Computed values

At the LAK on r2SCAN geometries level, a Ga atom (bonded to 4 O; 3.96 Å from the defect) at an O vacancy (charge 0; the missing O was bonded to 1 In and 2 Zn; nearest metals Zn at 1.4 Å, In at 1.7 Å, Zn at 1.8 Å, In at 3.2 Å and Zn at 3.5 Å) in InGaZnO<sub>4</sub> quenched into the amorphous state at 270 K ps⁻¹ (remark: such values missed their lab check; a learned potential made the glass; the structure isn't a minimum in HSE06) shows a nuclear quadrupole coupling constant C_Q of ⁷¹Ga of 20.0 MHz.